First-principles data

r2SCAN+rVV10 run on unsupported 8-cation-layer Hf0.5Zr0.5O2 (110) slab cleaved from the tetragonal P42/nmc phase, Miller indices referred to a 3.6 × 3.6 × 5.2 Å cell, alternating Hf and Zr planes, 2 H2O adsorbed per 26 Å² cell on each surface (remark: not checked against measurements; it may have no barrier to the lower form; only metastable) finished: mean Bader charge of the cations in cation layer 1, counted inward from the surface and averaged over the two faces = 2.70 e, mean Bader charge of the cations in cation layer 2, counted inward from the surface and averaged over the two faces = 2.67 e, mean Bader charge of the cations in cation layer 3, counted inward from the surface and averaged over the two faces = 2.68 e, mean Bader charge of the cations in cation layer 4, counted inward from the surface and averaged over the two faces = 2.68 e
r2SCAN+rVV10 run on isolated ZrO2(111) slab of 5 cation planes built from the cubic P-43m phase, at -6% biaxial strain, bare, held to its symmetry (remark: not checked against measurements; keeps its phase only while its symmetry is held) finished: mean QTAIM charge of the cations in cation plane 1 from the surface at the positive end of the polarization = 2.67 e, mean QTAIM charge of the cations in cation plane 2 from the surface at the positive end of the polarization = 2.68 e, mean QTAIM charge of the cations in cation plane 3 from the surface at the positive end of the polarization = 2.68 e, mean QTAIM charge of the cations in cation plane 4 from the surface at the positive end of the polarization = 2.68 e, mean QTAIM charge of the cations in cation plane 5 from the surface at the positive end of the polarization = 2.67 e
r2SCAN+rVV10 run on free-standing HfO2 slab (parent phase: monoclinic P21/c, orientation: (100), cation layers: 6), H2O uptake: 2 per 27 Å² per face (remark: not checked against measurements) finished: mean Bader charge of the cations in cation layer 1, counted inward from the surface and averaged over the two faces = 2.67 e, mean Bader charge of the cations in cation layer 2, counted inward from the surface and averaged over the two faces = 2.66 e, mean Bader charge of the cations in cation layer 3, counted inward from the surface and averaged over the two faces = 2.65 e